triclinic Cu2ZnIrO6 [P1]
functional: r2SCAN+U
net magnetic moment μ: 0.00 μB per atom

monoclinic Ba6Sc2Ga4O15 [P2/c]
functional: r2SCAN
scandium electric field gradient (Vzz): 4.52 ×10²¹ V/m²
EFG asymmetry parameter η at the Sc site: 0.31
modulus of the scandium nuclear quadrupole coupling e²Qq/h: 24.1 MHz
Sc NQR frequency ν_NQR (highest line): 5.10 MHz

monoclinic Sc6C3S [P2_1/m]
functional: r2SCAN
sulfur electric field gradient (Vzz): 2.01 ×10²¹ V/m²
EFG asymmetry parameter η at the S site: 0.50
modulus of the sulfur nuclear quadrupole coupling e²Qq/h: 3.37 MHz
S NQR frequency ν_NQR (highest line): 1.76 MHz

monoclinic La2OS2 [P2_1/c]
functional: r2SCAN
formation energy relative to the convex hull: 0.0 meV atom⁻¹
cohesive energy: 6.32 eV/atom
mass per unit volume: 5.22 g cm⁻³

orthorhombic Ca2InSn3 [Cmmm]
functional: r2SCAN
DOS at EF with SOC: 0.44 per eV per atom

orthorhombic ordered K1.5Na0.5Se [Ibam]
functional: r2SCAN+rVV10
electron DOS mass mde: 0.29 mₑ
conduction band effective density of states Nc at 300 K: 4e+18 cm^-3
gap to the next-higher conduction band: 1.43 eV
hole eff. mass: 8.8 mₑ
valence band DOS mass: 12 mₑ
valence-band effective DOS at 300 K: 1.1e+21 cm^-3

tetragonal HfPd4Zn2Ga [P4/mmm]
functional: r2SCAN
intensity reflection coefficient at 450 nm: 45 %
intensity reflection coefficient at 550 nm: 40 %
intensity reflection coefficient at 633 nm: 43 %
intensity reflection coefficient at 650 nm: 46 %

monoclinic CoNb2Se6 [C2/m]
functional: r2SCAN+rVV10
cobalt 3d occupation number per atom: 7.7
occupied Co 3d band center relative to the Fermi level: -2.03 eV
niobium 4d occupation number per atom: 4.0
selenium 4p occupation number per atom: 4.3
occupied Se 4p band center relative to the Fermi level: -3.07 eV